{"compound": "[TiO(C₂H₄NO₂)(OH)₂(H₂O)]− in water", "system": "distorted octahedral, singlet, ligand bound by 1 amine N and 1 carboxyl O; ligand, in any protonation state: glycinate", "method": "ωB97M-V/SMD//B3LYP-D4 with no outer waters", "Ti–O(carboxy) WBI": 0.36, "WBI(Ti–N_amine)": 0.30, "Wiberg bond index (WBI) of the Ti–oxo bond": 1.81, "Wiberg bond index (WBI) between Ti and the hydroxo ligand": 0.73, "Ti–OH₂ bond order (Wiberg)": 0.10}
{"compound": "Si0.5Ge0.5(100), with OH on each dimer's Si and H on its Ge, on alternate sides of the row", "system": "1.23 nm^2 surface supercell", "method": "r2SCAN+rVV10", "remark": "one random arrangement of the alloy", "highest occupied state of the slab's upper half relative to the vacuum level [eV]": -4.70, "LUMO energy of the top half of the slab with respect to the vacuum level [eV]": -3.37}
{"compound": "adlayer of N(CH₃)₂ on the Si termination of CoSi₂(111)", "system": "cell cross-section 1.12 nm^2", "method": "RPBE//rev-vdW-DF2", "remark": "not checked against measurements; the surface itself rearranges; a forced packing, past saturation", "adsorbate formation energy, averaged over all adsorbates at 8.1/nm², with respect to CH₄(g), NH₃(g) and H₂(g) [eV]": 4.65}
{"compound": "a 5-layer stack of MoS2 in AbA BaB AcA BaB AbA stacking", "system": "sites lettered from the bottom, anions in capitals", "method": "rev-vdW-DF2 with spin-orbit coupling", "remark": "not checked against measurements", "atom-averaged electrostatic potential of layer 2 minus that of layer 1 (counting from the bottom) [mV]": 9.0, "atom-averaged electrostatic potential of layer 3 minus that of layer 2 (counting from the bottom) [mV]": -59.9, "atom-averaged electrostatic potential of layer 4 minus that of layer 3 (counting from the bottom) [mV]": 59.9, "atom-averaged electrostatic potential of layer 5 minus that of layer 4 (counting from the bottom) [mV]": -9.0}
{"compound": "diamond cubic Si", "space_group": "Fd-3m", "system": "interstitial Y, charge 0, spin 3/2, about Td symmetry, nucleus: Si with 4 Si at 2.33 to 2.35 Å, 4.56 Å from the atom with the most spin, mean of 12 alike", "method": "HSE06", "remark": "the ground state is unsure; probably depends on the cell's size; the isotropic part lacks core polarization", "isotropic hyperfine interaction with the ²⁹Si nucleus [MHz]": -7.80, "b(²⁹Si) (A∥ = a + 2b) [MHz]": 0.05}
{"compound": "a-SiO₂ with a surface OH coverage of 4.1 per nm²", "system": "(cyclopentadienyl)tris(dimethylamido)hafnium adsorbed on a full inhibitor layer of trimethoxy(phenyl)silane (bound by SiPh(OMe)3 + H* → SiC8H11O2* + CH4O; 2.1 per nm²), less one molecule per cell,, simulation cell cross-section 1.45 nm²", "method": "transition-state theory on rev-vdW-DF2//r2SCAN+rVV10", "remark": "not checked against measurements; one patch of a glass that a learned potential made; the reference layer relaxed to a lower form; the slab has a lower form; with estimated vibrations", "Arrhenius activation energy of molecular desorption at 250 °C [eV]": 0.89, "log10(k_des/s⁻¹) for molecular desorption at 150 °C": 8.5, "log10(k_des/s⁻¹) for molecular desorption at 250 °C": 10.5, "log10(k_des/s⁻¹) for molecular desorption at 350 °C": 11.9}
{"compound": "m-ZrO₂(1̄11) hydroxylated with 4.5 bridging OH nm⁻²", "system": "RuO4 adsorbed, simulation cell cross-section 1.33 nm²", "method": "transition-state theory on r2SCAN+rVV10", "remark": "not checked against measurements; includes a rearrangement of the surface", "Arrhenius activation energy of molecular desorption at 250 °C [eV]": 1.35, "log10 A (s⁻¹), molecular desorption, 250 °C": 17.4, "log10(k_des/s⁻¹) for molecular desorption at 150 °C": 1.2, "log10(k_des/s⁻¹) for molecular desorption at 250 °C": 4.3, "log10(k_des/s⁻¹) for molecular desorption at 350 °C": 6.4, "log10(k_des/s⁻¹) for molecular desorption at 450 °C": 7.9}
{"compound": "bare NiAl(110) surface", "system": "surface Al atom (bonded to 6 Ni and 4 Al, and to O of the adsorbate; 0.1 Å above the adsorbate-free surface's top heavy atom) beside intact adsorbed H2O2, adsorbed at an areal density of 1.08/nm²", "method": "RPBE ΔSCF on r2SCAN+rVV10 geometries", "remark": "its lab check passed, but had no case like this; its calibration, in a metal, may not carry over; at best metastable, as a reacted form is lower", "EB(Al 2p3/2) (EF = 0, calibrated to one experimental line) [eV]": 72.80}
{"compound": "4H-SiC", "system": "Si_C, 4H polytype, charge +1, spin 1/2, on the quasi-cubic site of C, about C1 symmetry, nucleus: Si with 3 C at 1.85 to 1.88 Å and 1 Si at 2.20 Å, 2.2 Å from the atom with the most spin", "method": "r2SCAN on HSE06 geometries", "remark": "the isotropic part lacks core polarization", "isotropic hyperfine interaction with the ²⁹Si nucleus [MHz]": -5.37, "b(²⁹Si) (A∥ = a + 2b) [MHz]": -12.5}
{"compound": "AlN(0001) slab in which three of every four top aluminum atoms carry NH₂ and the fourth carries NH₃", "system": "reaction Ru(tmm)(CO)3 → Ru(tmm)(CO)2* + CO (Ru(tmm)(CO)3 = tricarbonyl(trimethylenemethane)ruthenium), simulation cell cross-section 1.00 nm²", "method": "ωB97M-V//r2SCAN+rVV10", "remark": "not checked against measurements; the polar slab has an unscreened field", "ΔE_rxn (separated reactants → adsorbed products) [eV]": 0.26, "energy of the separated products relative to the separated reactants [eV]": 0.45, "ΔE_des (gaseous product) [eV]": 0.18}
{"compound": "Cu₂O", "space_group": "No. 224", "system": "Mn_Cu", "method": "r2SCAN with HSE06 band edges", "remark": "such peaks were too low in GaN; this method missed its lab check on levels", "free-to-bound emission peak (radiative hole capture, initial q = 0) [eV]": 1.32}
{"compound": "a-HfO₂ with a surface OH coverage of 6.7 per nm²", "system": "reaction [C4H9S]* + HfCp(NMe2)3 → NMe2* + [C4H9S]Hf(C5H5)(NMe2)2 (HfCp(NMe2)3 = (cyclopentadienyl)tris(dimethylamido)hafnium) at a full inhibitor layer of butanethiol (bound by BuSH + OH* → C4H9S* + H2O; 3.3 per nm²), less one molecule per cell,, 10 Pa gas pressure, 1.19 nm² cell", "method": "transition-state theory on ωB97M-V//r2SCAN+rVV10", "remark": "not checked against measurements; from a constrained structure, not a true saddle; one patch of a glass that a learned potential made; the constraint may raise the top; the products lie above the transition state; with estimated vibrations", "base-10 logarithm of the unimolecular rate constant from the adsorbed state in s⁻¹ at 250 °C": 0.5}
{"compound": "the reaction C6H6* → cyclo[CCHCHCHCHCH]* + H* on Mo(111)", "method": "rev-vdW-DF2", "remark": "this method missed its lab check", "transition-state energy relative to the adsorbed reactant [eV]": 1.04, "transition-state energy referenced to the vapor-phase reactant [eV]": -0.92}
{"compound": "aqueous [NbOF4(OH)]²⁻", "system": "octahedral, singlet", "method": "ωB97M-V/SMD//B3LYP-D4 with no outer waters", "lowest Nb–F WBI": 0.38, "greatest Wiberg index W(Nb–F)": 0.56, "Wiberg bond index (WBI) of the Nb–oxo bond": 1.67, "Wiberg bond index (WBI) between Nb and the hydroxo ligand": 0.75}
{"compound": "interstitial Sn in OSG (SiCOH) (a quarter of bridging linkages CH₂)", "system": "q = +1, EF = Eg/2 above the VBM, average of the lowest-energy sites of all cells", "method": "HSE06 on r2SCAN geometries", "remark": "not checked against measurements; the glass is a bond-switching model", "incorporation energy relative to an isolated Sn atom [eV]": -0.45}
{"compound": "thermal ALD of NiSi on Ni/Si-terminated NiSi(111) from Ni(dmap)2, then Si2Cl6, then H2", "system": "doses: 10 Pa for 2 s then 100 Pa for 10 s then 100 Pa for 10 s, with 5 s purges, dmap: 1-dimethylamino-2-propoxide", "method": "a mean-field microkinetic model on r2SCAN+rVV10//rev-vdW-DF2 (worse than guessing on published processes)", "remark": "this model missed its lab check; the precursor already loosens a ligand as it lands; the model has no sink for the precursor's carbon, so any that stays limits growth; saturation is unsure, as dense layers rebuild the surface; no growth of NiSi, with solid C favoured; that may be false, as this functional puts deposition too far uphill; not yet steady", "net growth per cycle (GPC) of Ni at 200 °C [atoms/nm²]": 0.0075, "net growth per cycle (GPC) of Si at 200 °C [atoms/nm²]": 0.00}